Simulation summary

Compound	Case	Method	Remark	Result
amorphous Si3N4 with 4.3 NH2 and 4.3 NH per nm²	reaction N-H* + InMe3 → N-InMe2* + CH4 (first ligand exchange), 1.16 nm² supercell	RPBE//r2SCAN+rVV10	not checked against measurements; one patch of a glass that a learned potential made	E(pre-reaction complex) − E(surface) − E(gas-phase reactant) 0.04 eV; E_rxn at the preferred site among those considered (non-interacting reactants to non-interacting products) -0.83 eV
H-terminated Si(111) with one H per top-layer Si atom	etch step (*Si)2SiBr2 + Br2(g) → (*Si)SiBr3 + *SiBr (Br2 breaking the Si-Si back bond; once the site has reacted with 1 HBr), 1.15 nm² surface cell	ωB97M-V//r2SCAN+rVV10	not checked against measurements	E_ads of the reactant prior to reaction (more negative = stronger binding) -0.30 eV
amorphous SiO2 with 1.4 × 10¹⁴ free OH groups/cm²	etch step (*O)SiF3 + HF(g) → *OH + SiF4(g) (HF breaking the last Si-O back bond, with a neighbouring group of the surface as the proton's relay; once the site has reacted with 2 HF), Si site, reactant r(Si-F) = 1.56, 1.57, 1.58 Å and r(Si-O) = 1.59 Å, rupture of the 1.59 Å bond, A_cell = 1.45 nm²	HSE06-D3(BJ)//r2SCAN+rVV10 with a CCSD(T) cluster correction	not checked against measurements; one patch of a glass that a learned potential made; one site of one small amorphous model; the surface is metastable, as it has a lower form	E_ads = E(surface + reactant) − E(surface) − E(reactant) -0.39 eV; reaction energy from separated reactants to separated products 0.09 eV; adsorbed product complex energy with respect to the isolated reactants -0.42 eV; desorption energy of the gas-phase product 0.51 eV
amorphous Al2O3 with 7.2 OH per nm²	reaction O-H* + SiH3(NiPr2) → O-SiH3* + HNiPr2 (first ligand exchange), 1.11 nm² cell	r2SCAN+rVV10	not checked against measurements; one patch of a glass that a learned potential made	adsorption energy before reaction, E(adsorbed) − E(separated) -0.92 eV; reaction energy from separated reactants to separated products -0.75 eV; energy change from the separated reactants to the separated products, at the energetically preferred site found -1.03 eV; product-complex energy relative to the separated reactants (products adsorbed, not yet desorbed) -1.14 eV; E_des of the gaseous product 0.39 eV